DFT results

According to SOGGA, the chalcopyrite zinc germanium nitride (110) surface (d_slab = 6.4 Å) has an ionisation energy of 5.67 eV.
At the LDA level, the Au2Zr (100) surface (I4/mmm, tetragonal) (d_slab = 7.1 Å) shows a work function Φ of 3.80 eV.
At the HSE06 level, the (100) surface of VCr8 (I4/mmm) (8.5 Å film) (remark: doubtful: it includes the strain energy of another functional's geometry) shows a surface energy of 4.14 J/m2.
According to r2SCAN, Cu substituting for Zn (Cu_Zn) (3-fold site) in Zn3RhCa3 (P-1, triclinic) (1 in every 12 substituted) has an energy of substitution of 0.74 eV.
At the PBEsol+SOC level, Pd substituting for Au (site 3 of 3) in NiAu3 (I4/mmm) (8.33% Pd) (remark: doubtful) shows a density of states N(E) averaged over approximately EF ± 0.4 eV of 1.034 states/eV per atom and a total magnetic moment per cell of 0.292 μ_B.
According to r2SCAN0, a neutral Se vacancy (site 3 of 3) in PbCd5S3Se3 (Cm) (36-atom cell) has a computed widest band gap in the vicinity of the Fermi level of 2.613 eV and a computed energy gap between occupied and unoccupied states of 2.613 eV.
At the MACE-MPA-0 (machine-learned potential) level, the PdCoLaSb2 (110) surface (P4/nmm, tetragonal) (d_slab = 9.0 Å) shows a surface energy of 0.79 J/m2.
According to PBEsol, a neutral As vacancy (V_As) (site 2 of 3) in Cu3MgBa2As4 (P-4m2, tetragonal) (30-atom host supercell, chemical potentials taken from the elemental phases) has a formation energy E_f of 1.06 eV.
According to r2SCAN, Li substituting for Al (Li_Al) in B1 aluminum nitride (1 in every 27 substituted) has an a-axis length of 4.040 Å, a ⟨dNN⟩ (dopant site, 6-fold coordination) of 2.099 Å and a change in cell volume per atom of 0.182 %.
According to r2SCAN, a neutral Si vacancy (Vac_Si) (site 2 of 3) in Ni2CoV3Si3 (P3m1, trigonal) (supercell of 36 atoms) (remark: doubtful) has a mean outward relaxation of the nearest neighbours around the defect of -0.021 Å and a maximum host-atom displacement of 0.222 Å.
According to DD-r2SCANH, rutile tin dioxide has a computed widest band gap in the vicinity of the Fermi level of 3.982 eV and a computed energy gap between occupied and unoccupied states of 3.982 eV. In experiments on SnO2 (P42/mnm), the band gap is 3.6 eV (tetragonal).
According to r2SCAN, a neutral Mg vacancy (V_Mg) (site 1 of 3) in Y3Mg5 (Cmmm, orthorhombic) (supercell of 32 atoms) has a density of states N(E) averaged over approximately EF ± 0.4 eV of 0.829 states/eV per atom.
According to r2SCAN, the InBi2O4F (010) surface (C2/m, monoclinic) (d_slab = 8.5 Å) has a surface energy of 0.98 J/m2.
At the r2SCAN level, C substituting for P in KPbP (P63mc) (12.5% C) (remark: doubtful) shows a highest spin moment of any atom of 0.527 μ_B.
At the DD-RSH-CAM level, a neutral Al vacancy (V_Al) (6-fold site) in AlGaMgO4 (Cm, monoclinic) (supercell of 28 atoms) shows a computed energy gap between occupied and unoccupied states of 1.668 eV, a total magnetic moment per cell of 3 μ_B and a highest spin moment of any atom of 0.829 μ_B.
According to HSE06, the NiRh3 (111) surface (Pm-3m, cubic) (d_slab = 6.4 Å) (remark: doubtful) has a work function Φ of 4.58 eV.
According to HSE06, a neutral Ge-on-Sc antisite (next to 3 As and 3 Te) in Sc6GeAs2Te3 (P-1) (36-atom cell) has a density of states N(E) averaged over approximately EF ± 0.4 eV of 0.287 states/eV per atom.
According to r2SCAN, a (11-20)-oriented film of InAu2Y (thickness ≈ 9 Å, indices referred to the ordered cell, Cu substituted for the outermost Au) (remark: doubtful) has a density of states N(E) averaged over approximately EF ± 0.2 eV of 0.546 states/eV per atom.
At the r2SCAN+D3(BJ) level, a sheet of AcFBrI (R3m) (2 layers) shows a CBM effective mass of 0.58 m₀.
At the r2SCAN+SOC level, CuSc4Te (P2_1/m, monoclinic) (remark: doubtful: it includes the strain energy of another functional's geometry) shows an E_form of -0.50 eV per atom.
According to HISS, GaGe2Bi (I-42d, tetragonal) has a density of states N(E) averaged over approximately EF ± 0.4 eV of 0.045 states/eV per atom.
According to HISS+SOC, Cs2TlCl5 (I4mm) has a computed lowest direct bandgap of 4.160 eV.
At the r2SCAN level, the (100) surface of Mg2B (C2/m) (10.8 Å film) shows a surface energy of 1.15 J/m2.
At the r2SCAN+rVV10 level, Mn substituting for Ge (Mn_Ge) (site 1 of 2) in Pd2Ge (P31m, trigonal) (1 in every 9 substituted) shows a density of states N(E) averaged over approximately EF ± 0.4 eV of 0.292 states/eV per atom, a spin polarisation of the electronic states near the Fermi level of 7.28 %, a total magnetic moment per cell of 4.843 μ_B and a highest spin moment of any atom of 4.205 μ_B.
At the r2SCAN+SOC level, Zn3Cu2Au4 (C2/m, monoclinic) (remark: doubtful: it includes the strain energy of another functional's geometry) shows an E_form of -0.16 eV per atom.
According to r2SCAN, Sr2Pt8Sb5P7 (P1) has an E_form of -0.76 eV per atom.
According to r2SCAN, the (100) surface of Ca2Pd2Bi (P4/mbm) (7.8 Å film) (remark: doubtful) has a density of states N(E) averaged over approximately EF ± 0.2 eV of 0.309 states/eV per atom.
At the HLE16 level, a neutral Ga-on-Te antisite defect (Ga_Te) in a sheet of GaHgTeI (supercell of 36 atoms) shows a computed widest band gap in the vicinity of the Fermi level of 1.075 eV and a computed energy gap between occupied and unoccupied states of 0.000 eV.
According to PBEsol, Fe4TaHf (F-43m, cubic) has a density of states N(E) averaged over approximately EF ± 0.4 eV of 1.062 states/eV per atom, a spin polarisation of the electronic states near the Fermi level of -19.50 % and a highest spin moment of any atom of 1.684 μ_B.
At the HSE06 level, the (10-10) surface of K2MnGeF6 (R-3) (3.5 Å film) shows an electron affinity (EA) of 1.44 eV.
According to optB88-vdW, Ag substituting for In (Ag_In) (4-fold site) in In3Zn4La2Mg (C222, orthorhombic) (1 in every 9 substituted) (remark: doubtful: it includes the strain energy of another functional's geometry) has an energy of substitution of 0.60 eV.
According to HSE06, the Zn2Cs2STe2 (110) surface (C2/m, monoclinic) (d_slab = 8.2 Å) has a computed bandgap energy of 3.00 eV.